{"formula": "dissociation of adsorbed Ta(CH3)2 into Ta(CH2)(CH3)* and H* on Si-terminated TaSi2(10-12)", "xc": "rev-vdW-DF2", "remark": "this method missed its lab check; the barrier may be too low, as DFT didn't follow the whole path", "forward barrier Ea,fwd, referenced to the adsorbed reactant [eV]": 0.78}
{"formula": "decomposition of CH3CH* into CH2CH* and H* over the Mo/Si-terminated (110) facet of MoSi2 in its tetragonal phase", "xc": "optB88-vdW//rev-vdW-DF2", "remark": "the same calculation in rev-vdW-DF2 missed its lab check", "forward barrier Ea,fwd, referenced to the adsorbed reactant [eV]": 0.59}
{"formula": "reaction Ru(Me-amd)2(CO)2* → Ru(Me-amd)(CO)2* + Me-amd* on Ru(0001)", "case": "Me-amd: N,N'-dimethylacetamidinate", "xc": "harmonic transition-state theory on rev-vdW-DF2", "remark": "this method missed its lab check on barriers; DFT didn't follow the whole path", "log10 of the forward rate constant in s⁻¹ at 200 °C": 11.7, "log10 of the forward rate constant in s⁻¹ at 300 °C": 12.0, "log10 of the forward rate constant in s⁻¹ at 400 °C": 12.2, "log10 of the reverse rate coefficient in s⁻¹ per surface site at 300 °C, for unit coverages of the reacting species": -3.0, "log10 of the probability of reaction per surface impingement from the gas at 300 °C": 0.0}
{"formula": "gaseous SiH2(vinyl)", "case": "name: dihydrido(vinyl)silicon", "xc": "ωB97X-D3(BJ)", "Hirshfeld atomic charge of Si [e]": 0.23, "Hirshfeld charge of each terminal hydrogen attached directly to the central silicon [e]": -0.07, "Hirshfeld charge on the vinyl group [e]": -0.10, "Si Hirshfeld spin population": 0.76, "Hirshfeld spin population on each terminal H atom bonded to the central Si": 0.04, "Hirshfeld spin population of the vinyl group": 0.15}
{"formula": "amorphous SiO2 surface bearing 4.1 OH per square nanometer", "case": "etch step (*O)2SiF2 + HBr(g) → (*O)SiBrF2 + *OH (HBr breaking the Si-O back bond; once the site has reacted with 1 HF), at the Si that starts bonded to F at 1.57, F at 1.58, O at 1.60 and O at 1.61 Å, whose 1.61 Å bond breaks, 1.45 nm² cell", "xc": "HSE06-D3(BJ)//r2SCAN+rVV10 with a ωB97M-V cluster correction", "remark": "r2SCAN+rVV10 missed its lab check on barriers; one patch of a glass that a learned potential made; one site of one small amorphous model; the surface is metastable, as it has a lower form", "E_act (adsorbed reactants → TS) [eV]": 1.45, "ΔE‡ measured from the separated reactants [eV]": 1.00, "reverse activation energy [eV]": 0.92}
{"formula": "I adsorbed atomically on PtSi(011) with Si termination (axes b < a < c)", "xc": "RPBE//rev-vdW-DF2", "remark": "the same calculation in rev-vdW-DF2 missed its lab check on binding energies", "harmonic-oscillator adsorption free energy at 10 Pa, 200 °C [eV]": -1.32, "harmonic-oscillator adsorption free energy at 10 Pa, 300 °C [eV]": -1.12, "harmonic-oscillator adsorption free energy at 10 Pa, 400 °C [eV]": -0.91}
{"formula": "gaseous Si(OH)(OEt)3", "case": "name: triethoxy(hydroxy)silane", "xc": "ωB97X-D3(BJ)", "Hirshfeld atomic charge of Si [e]": 0.55, "Hirshfeld charge of the hydroxo ligand [e]": -0.14, "Hirshfeld charge on each ethoxo ligand [e]": -0.13}
{"formula": "amorphous Ta2O5 surface bearing 4.7 OH groups per nm²", "case": "reaction O-H* + Hf(MeCp)2Me(OMe) → O-Hf(MeCp)2Me* + MeOH (Hf(MeCp)2Me(OMe) = methoxo(methyl)bis(methylcyclopentadienyl)hafnium), 1.27 nm² cell", "xc": "optB88-vdW//r2SCAN+rVV10", "remark": "r2SCAN+rVV10 missed its lab check on barriers; one patch of a glass that a learned potential made; the adsorbed molecule has a nearly broken bond; the slab has a lower form", "surface reaction barrier starting from the adsorbed state [eV]": 0.79}
{"formula": "hydroxylated α-Al2O3(0001) surface with 15.3 bridging OH groups per nm²", "case": "band of the bend of CH bonded to two C (mixed with the C-C stretch of CH bonded to two C; bend of CH bonded to two C and Hf; the 3rd highest in wavenumber of 7 such; one mode per cell) at the reacting site after the step O-H* + Hf(MeCp)2Me(OMe) → O-Hf(MeCp)2(OMe)* + CH4, 1.4 nm² cell", "xc": "rev-vdW-DF2", "remark": "such values missed their lab check in r2SCAN+rVV10; the product may have lower forms", "band position (harmonic approximation) [cm-1]": 1041}
{"formula": "wurtzite CdS", "case": "zinc dopant on a cadmium site (ZnCd), with the pure elements as reservoirs", "xc": "r2SCAN+rVV10 with HSE06 band edges", "remark": "not checked against measurements", "formation energy ΔEf with the Fermi level at the center of the bandgap [eV]": -0.27, "equilibrium charge state for a mid-gap Fermi level [e]": 0.00}
{"formula": "amorphous HfO2 surface bearing 6.7 OH groups per nm²", "case": "reaction O-H* + Hf(MeCp)2Me(OMe) → O-Hf(MeCp)2(OMe)* + CH4 (Hf(MeCp)2Me(OMe) = methoxo(methyl)bis(methylcyclopentadienyl)hafnium) at a full inhibitor layer of butylphosphonic acid (bound by BuPO3H2 + OH* → PC4H10O3* + H2O; 3.3 per nm²), 1.19 nm² cell", "xc": "optB88-vdW//r2SCAN+rVV10", "remark": "not checked against measurements; a spectator ligand has slipped on or left its metal; one patch of a glass that a learned potential made; the separated products may be too high", "ΔEr for non-interacting reactants going to non-interacting products [eV]": -0.42}
{"formula": "amorphous InGaZnO4 with 6.9 OH per nm²", "case": "reacted CO2 (turned into CHO3 (with OH from the slab, on In and Zn)), coverage 0.86 per nm²", "xc": "r2SCAN on r2SCAN+rVV10 geometries", "remark": "one small patch, and a learned potential made the glass; the surface is metastable, as it has a lower form; other products may be lower", "adsorbate-induced vacuum level shift relative to the adsorbate-free surface [eV]": 0.29}
{"formula": "gaseous MoMe", "case": "name: methylmolybdenum", "xc": "ωB97X-D3(BJ)", "Mo–C distance [Å]": 2.127}
{"formula": "the gas-phase dissociative ionization e⁻ + iBu → CH3CH(CH)CH3 + H⁺ + 2 e⁻", "case": "parent molecule: isobutyl radical", "xc": "CCSD(T)//ωB97X-D3(BJ)", "remark": "not checked against measurements", "thermodynamic threshold (T = 0 K) [eV]": 18.19}
{"formula": "wurtzite BeO with Zn on 16.7% of the cation sites", "case": "stress-free, one quasi-random Be40Zn8O48 cell", "xc": "r2SCAN+rVV10", "remark": "not checked against measurements", "vL along c at constant D [km/s]": 10.51}
{"formula": "the gas-phase ion-pair formation e⁻ + GeBr3I → GeBr2I⁺ + Br⁻ + e⁻", "xc": "B2GP-PLYP-D3(BJ)//ωB97X-D3(BJ)", "remark": "not checked against measurements", "thermodynamic threshold (T = 0 K) [eV]": 7.65}
{"formula": "bare Si(100) slab with p(2×2) dimer buckling", "case": "C atom (bonded to 3 H and C; C-C 1.53 Å; one of 2 alike) of intact adsorbed AlEt3, coverage 0.85 per nm²", "xc": "r2SCAN ΔSCF on r2SCAN+rVV10 geometries", "remark": "its lab check passed, but had no case like this; at best metastable, as a reacted form is lower", "C 1s core-level binding energy (CLBE, from the surface's pre-adsorption vacuum level, aligned to one measured peak) [eV]": 288.96}
{"formula": "gas-phase reaction Mo(CO)5(N2) → Mo(CO)4(N2) + CO", "xc": "a collision-limit estimate on ωB97M-V//PBE0-D3(BJ)", "remark": "not checked against measurements", "log10 of an upper bound on the high-pressure rate constant in s⁻¹ at 200 °C": 2.0, "log10 of an upper bound on the high-pressure rate constant in s⁻¹ at 300 °C": 4.9, "log10 of an upper bound on the high-pressure rate constant in s⁻¹ at 400 °C": 6.9}
{"formula": "H/Ge(110) surface, H-covered everywhere but the reaction site", "case": "reaction AsH2C(CH3)3(g) → AsHC(CH3)3* + H* (dissociative adsorption) at two bonded surface atoms (bare Ge and bare Ge), 1.36 nm² cell", "xc": "r2SCAN+rVV10", "remark": "not checked against measurements", "reactant adsorption energy (negative if bound) [eV]": -1.09, "reaction energy from separated reactants to product [eV]": -1.64}
{"formula": "reaction NOI(g) → NO(g) + I(g)", "xc": "r2SCAN-D4//ωB97X-D3(BJ)", "remark": "not checked against measurements", "D_0 [eV]": 1.00}
{"formula": "interstitial hydrogen in amorphous indium gallium zinc oxide (In:Ga:Zn = 10:1:1)", "case": "charge -1, with H bonded to In at 1.84 Å, In at 1.90 Å, and 2.52 Å from the nearest O", "xc": "r²SCAN", "remark": "a learned potential made the glass; this method's wavenumbers just missed their lab check", "highest harmonic vibrational frequency of H [cm-1]": 1698, "Bader charge on H [e]": -0.45}
{"formula": "Nb(CH3O)5 + H → Nb(CH3O)4(HCHO) + H2 abstraction transition state in the gas phase", "case": "doublet path", "xc": "ωB97X-D3(BJ)", "modulus of the imaginary frequency ω‡ [cm-1]": 1296, "Hirshfeld charge of the first reactant fragment [e]": 0.05, "spin density summed over the first reactant's atoms": 0.54}
{"formula": "amorphous hydrogenated silicon nitride (SiN:H) with 20 atomic percent hydrogen (simulation cell Si44N62H26)", "case": "reaction Si-H + CH3OH → Si-OCH3 + H2 of one molecule with one Si-H bond, at one 1.47 Å bond picked for a low transition state, with the attacked Si bonded to 1 H and 3 N, and the leaving H to 1 Si", "xc": "PBE0-D3(BJ) on r2SCAN+rVV10 geometries", "remark": "the glass is a bond-switching model", "calculated Eg (Γ point, unreacted cell without the molecule) [eV]": 5.73, "calculated Γ-point electronic gap of the cell in the initial state (molecule in place, not yet reacted) [eV]": 5.88, "calculated electronic gap of the cell at k = 0 in the transition state (TS) [eV]": 5.78, "calculated zone-center band gap of the reacted supercell [eV]": 5.72}
{"formula": "NiCl2 bulk", "sg": "R-3m", "case": "etch reaction NiCl2(s) + H(Me2amd)(g) → NiCl(Me2amd)(g) + HCl(g) (Me2amd = N,N'-dimethylacetamidinate)", "xc": "rev-vdW-DF2//r2SCAN+rVV10", "remark": "only r2SCAN+rVV10 has a lab check's verdict", "overall reaction energy per atom removed [eV]": 2.12}